First-principles data

With r2SCAN on r2SCAN+rVV10 geometries, we obtain for a surface O atom (bonded to N and 2 Hf; accepting an H bond from O; 0.6 Å below the adsorbate-free surface's top heavy atom) beside reacted ClF3 (split into ClF (with no bond to the surface) and 2 × F (on Hf)) on monoclinic HfO₂(001) after amination, with bridge-bonded NH₂ at 3.8 nm⁻² and bridge-bonded OH at 3.8 nm⁻² (surface coverage 0.95 nm⁻²) (remark: the surface is metastable, as it has a lower form; other products may be lower) a Bader charge of O (ground state) of -0.87 e and a Bader charge of O (with the core hole, counting its charge) of -0.50 e.